Simulation summary

ordered Ge₀.₂₅Si₀.₇₅O₂ (Cmmm), neutral Ge-on-Si antisite (Ge_Si) (site 1 of 2), 24-atom cell by HSE06@PBE → theoretical largest energy gap near the Fermi level 5.954 eV, theoretical HOMO-LUMO energy gap ΔEHL 5.954 eV
MgPbSSe (R3m) by B3LYP → theoretical largest energy gap near the Fermi level 1.835 eV, theoretical HOMO-LUMO energy gap ΔEHL 1.835 eV
ordered PbS₀.₄Se₀.₆ (C2/m), neutral Se vacancy (V_Se) (site 2 of 2), 30-atom cell by HSE06@PBE (remark: doubtful) → theoretical largest energy gap near the Fermi level 0.605 eV
ordered Bi₂Se₀.₅Te₂.₅, two-dimensional (2D) nanosheet by HSE06+D3(BJ) → theoretical largest energy gap near the Fermi level 1.313 eV, theoretical HOMO-LUMO energy gap ΔEHL 1.313 eV
WTeO₆ (R3̄), under +1% of biaxial strain in the (0001) plane (on the ordered crystal's own axes) by PW91 → theoretical largest energy gap near the Fermi level 1.542 eV, theoretical HOMO-LUMO energy gap ΔEHL 1.542 eV
NaO4I (C2/c), F substituting for O, 1 in 16 by HSE06@PBE (remark: doubtful) → theoretical largest energy gap near the Fermi level 1.535 eV
ordered ZnS₀.₅Se₀.₅ (P4̄m2), Te at the S position (Te_S), 1 in 8 by PBE0@PBE → theoretical largest energy gap near the Fermi level 3.056 eV, theoretical HOMO-LUMO energy gap ΔEHL 3.056 eV
calcite-type magnesium carbonate, neutral C self-interstitial (Cᵢ), 30-atom cell by DFT (PBEsol) → theoretical largest energy gap near the Fermi level 2.043 eV, theoretical HOMO-LUMO energy gap ΔEHL 1.884 eV
aluminum tantalate (AlTaO₄) (Cmmm), Ti at the Ta position (Ti_Ta), 1 in 4 by AM05 → theoretical largest energy gap near the Fermi level 1.875 eV, theoretical HOMO-LUMO energy gap ΔEHL 0.000 eV
ordered MoSe₀.₇₅S₁.₂₅ (Cm) by GFN1-xTB (tight binding) (remark: doubtful: it relaxed to a cell whose proportions differ from the given one's by over 8%) → theoretical largest energy gap near the Fermi level 0.929 eV, theoretical HOMO-LUMO energy gap ΔEHL 0.929 eV
CdHg2S3 (P3m1), neutral Hg vacancy (site 1 of 2), 24-atom cell by DFT (PBEsol) (remark: doubtful: the moment doesn't fit the electron count, so bands are partly filled on this k-mesh) → theoretical largest energy gap near the Fermi level 0.305 eV, theoretical HOMO-LUMO energy gap ΔEHL 0.000 eV
ordered Ge₂.₅Si₀.₅N₄ (I4̄) by DFT (PBE) → theoretical largest energy gap near the Fermi level 2.324 eV, theoretical HOMO-LUMO energy gap ΔEHL 2.324 eV
SnGe3Si2N8 (Pm) by HSE06@PBE → theoretical largest energy gap near the Fermi level 3.592 eV, theoretical HOMO-LUMO energy gap ΔEHL 3.592 eV
Ga5PAs4 (Cm) by r2SCAN+D3(BJ)-ATM → theoretical largest energy gap near the Fermi level 1.300 eV, theoretical HOMO-LUMO energy gap ΔEHL 1.300 eV [experiment: GaP0.2As0.8 (alloy, F-43m): band gap = 1.67 eV (polycrystal, 1e+17 carriers per cm³, 300 K, direct, electroreflectance)]
ordered Ga₀.₅Al₀.₅As₀.₅P₀.₅ (Pm), Sb at the P position (Sb_P) (site 3 of 4), 1 in 12 by HSE06@PBE → theoretical largest energy gap near the Fermi level 1.909 eV, theoretical HOMO-LUMO energy gap ΔEHL 1.909 eV
HfWO5 (Pmc21) by HSE06@PBE → theoretical largest energy gap near the Fermi level 4.043 eV, theoretical HOMO-LUMO energy gap ΔEHL 4.043 eV
orthorhombic potassium niobate, neutral Nb vacancy (V_Nb), under -1% of biaxial strain in the (100) plane, 30-atom cell by HSE06@PBE (remark: doubtful) → theoretical largest energy gap near the Fermi level 2.694 eV
Sn5S2Se3 (C2/m), Sb substituting for S, 1 in 6 by DFT (LDA) → theoretical largest energy gap near the Fermi level 0.374 eV, theoretical HOMO-LUMO energy gap ΔEHL 0.000 eV
ordered Zn₀.₅Cd₀.₅CO₃ (R3̄), neutral C vacancy (V_C), 40-atom cell by PBEsol+D3(BJ) → theoretical largest energy gap near the Fermi level 1.668 eV, theoretical HOMO-LUMO energy gap ΔEHL 0.000 eV
Sn₂SiS₄ (P2₁/c), Au at the Sn position (Au_Sn) (3-fold site), 1 in 8 by PBE0@PBE (remark: doubtful) → theoretical largest energy gap near the Fermi level 1.373 eV [experiment: undoped Sn2SiS4 (monoclinic, P21/c): band gap = 2.0 eV]
hexagonal zinc selenide by AM05 → theoretical largest energy gap near the Fermi level 1.600 eV, theoretical HOMO-LUMO energy gap ΔEHL 1.600 eV [experiment: band gap = 2.8 eV (wurtzite, 0 K, direct)]
ordered SrZr₀.₅Ti₀.₅O₃ (I4/m), La at the Sr position (La_Sr), 1 in 8 by DFT (r2SCAN) (remark: doubtful: the moment doesn't fit the electron count, so bands are partly filled on this k-mesh) → theoretical largest energy gap near the Fermi level 3.228 eV, theoretical HOMO-LUMO energy gap ΔEHL 0.000 eV
Ga₅AlAs₆ (P3m1), Zn at the Ga position (Zn_Ga) (site 2 of 5), 1 in 15 by DFT (r2SCAN) → theoretical largest energy gap near the Fermi level 0.894 eV, theoretical HOMO-LUMO energy gap ΔEHL 0.000 eV
ordered Hf₀.₅Zr₀.₂₅Ti₀.₂₅O₂ (I4̄2m), neutral Ti-on-Hf antisite (Ti_Hf), 24-atom cell by DFT (PBE) → theoretical largest energy gap near the Fermi level 3.142 eV, theoretical HOMO-LUMO energy gap ΔEHL 3.142 eV